* Si dangling bond back-bonded to one Ge, one O and one Si near the interface of HfO2/SiO2 on Si0.5Ge0.5(001) pseudomorphically strained to Si, 0.4 Å into the Si0.5Ge0.5 from interface 4, the lower (001) face of Si0.5Ge0.5 against SiO2, total charge 0, reaction: Si-H + H2O → Si-OH + H2: r2SCAN+rVV10 (remark: one path at one site in one model; the products have a lower arrangement; not checked against measurements) reverse barrier 1.43 eV, reaction energy (final less initial state) 0.98 eV
* dangling bond on a silicon atom with two Si and one O nearest neighbors, in the vicinity of the Al2O3/Si(001) interface, 0.6 Å into the Si from interface 1, the upper (001) face of Si against Al2O3, total charge +1, reaction: Si-H → bare Si + H in a nearby bond: r2SCAN (remark: one path at one site in one model; the same calculation in HSE06 missed its lab check) reverse barrier 0.73 eV
* a Si dangling bond (backed by three Si) near the interface of HfO2 on Si(001), 0.6 Å into the Si from interface 1, the upper (001) face of Si against HfO2, total charge 0, reaction: Si• + NH3 → Si-NH2 + H: LC-ωPBE (remark: one path at one site in one model; the bonds that change differ from those named; the released atom ends up bonded, not free; the products have a lower arrangement; not checked against measurements) reverse barrier 0.84 eV
* O vacancy near the interface of monoclinic HfO2(001) on amorphous SiO2, 6.0 Å into the amorphous SiO2 from interface 1, total charge 0, reaction: Si-Si + HCl → Si-Cl + H-Si: RPBE (remark: one path at one site in one model; not checked against measurements) reverse barrier 1.79 eV
* bare GaP(110), etch step *GaBr2 + Br2(g) → *GaBr2-Br + Br (on 1 P), where Br is shared with Ga (Br2 splitting its Br-Br bond; once the site has reacted with 2 Br2), 1.25 nm² cell: r2SCAN+rVV10 (remark: not checked against measurements; a barrierless path may exist; a higher saddle may lie on the way; a lower path may exist; the molecule first splits at other atoms; the saddle covers only a later part of the step; the saddle covers only part of the step) reverse barrier 0.04 eV
* Si dangling bond back-bonded to one Ge, one O and one Si near the interface of HfO2/SiO2 on Si0.75Ge0.25(001) pseudomorphically strained to Si, 0.6 Å into the Si0.75Ge0.25 from interface 1, the upper (001) face of Si0.75Ge0.25 against SiO2, total charge 0, reaction: Si• + H2O → Si-OH + H: RPBE (remark: one path at one site in one model; the released atom ends up bonded, not free; an end point may not be fully relaxed; the products have a lower arrangement; not checked against measurements) reverse barrier 0.54 eV
* chlorinated monoclinic HfO2(-111), with 9.2 Cl per nm², ligand transfer Cl* + HCOOH → HCOO* + HCl, which hands HCOO to a top Hf atom (originally bonded to 4 O and 3 Cl), 1.31 nm² cell: RPBE//r2SCAN+rVV10 (remark: r2SCAN+rVV10 missed its lab check on barriers; a far lower form of the product probably exists; a lower path may exist; includes the strain of a crowded layer) reverse barrier (from the adsorbed products) 0.65 eV
* β-Si3N4(0001) with a mixed termination of 6.0 NH2 nm⁻² and 6.0 NH nm⁻², etch step (*N)SiF3 + H(g) → *N• + SiHF3(g) (H• breaking the last Si-N back bond, from the Si side; once the site has reacted with 2 HF), 1.50 nm² slab model: HSE06-D3(BJ)//r2SCAN+rVV10 with a ωB97M-V cluster correction (remark: r2SCAN+rVV10 missed its lab check on barriers; a lower path may exist; any barrier to the etchant's arrival is left out; semilocal DFT tends to lower or remove radicals' barriers; the saddle covers only a later part of the step; the saddle covers only part of the step) reverse barrier (from the adsorbed products) 0.34 eV
* regular Ge–O bond in the interfacial region of HfO2 on Ge(001), 0.0 Å into the Ge from interface 1, the upper (001) face of Ge against HfO2, total charge 0, reaction: Ge-O + H2 → Ge-H + H-O: HSE06 (remark: one path at one site in one model; the bonds that change differ from those named; an end point may not be fully relaxed; the path dips below its end; not checked against measurements) reverse barrier 1.66 eV
* fluorinated m-ZrO2(-111) at 18.0 F/nm², etch step HBr(g) → Br (on 1 Zr) + H (on 1 O), with the surface's Zr-F and Zr-F formed, and O-Zr and Zr-F parted (HBr splitting its H-Br bond, starting over Zr and O), 1.33 nm² slab model: RPBE//r2SCAN+rVV10 (remark: not checked against measurements; a higher saddle may lie on the way; a lower path may exist; the saddle covers only a later part of the step; the saddle covers only part of the step; the surface is metastable, as it has a lower form) reverse barrier -0.07 eV
* Si(100) 2×1 with both atoms of every dimer bearing one Br, etch step (*Si)2SiBr2 + HBr(g) → (*Si)SiBr3 + *SiH (HBr breaking the Si-Si back bond; once the site has reacted with 1 Br2), A = 1.18 nm² per surface cell: HSE06-D3(BJ)//r2SCAN+rVV10 (remark: r2SCAN+rVV10 missed its lab check on barriers; a higher saddle may lie on the way; a lower path may exist; includes the strain of a crowded layer; one ligand starts as a bridge to another atom; other bonds change too; the saddle covers only a later part of the step; the saddle covers only part of the step) reverse barrier 1.85 eV
* H-terminated Ge(110) (one H per surface Ge atom), etch step (*Ge)(*GeH)2Ge(OH) + H2O(g) + NH3(g) → (*GeH)2Ge(OH)2 + *GeH + NH3(g) (H2O breaking the Ge-Ge back bond, with NH3 as the proton's relay), 1.36 nm² slab model: HSE06-D3(BJ)//r2SCAN+rVV10 with a ωB97M-V cluster correction (remark: r2SCAN+rVV10 missed its lab check on barriers; a higher saddle may lie on the way; the saddle covers only a later part of the step; the saddle covers only part of the step) reverse barrier (from the adsorbed products) 1.06 eV